{"formula": "appearance of H⁺ from gaseous CHFBrI under electron impact (co-products: CFBrI + 2 e⁻)", "xc": "B2GP-PLYP-D3(BJ)//ωB97X-D3(BJ)", "remark": "this method's mean absolute error is over its lab check's limit", "thermochemical threshold energy at 0 K [eV]": 17.54}
{"formula": "the gas-phase dissociative electron attachment e⁻ + TaCl4(OCH2CF3) → TaCl3(OCH2CF3) + Cl⁻", "xc": "B2GP-PLYP-D3(BJ)//ωB97X-D3(BJ)", "remark": "not checked against measurements", "thermochemical threshold energy at 0 K [eV]": 0.47}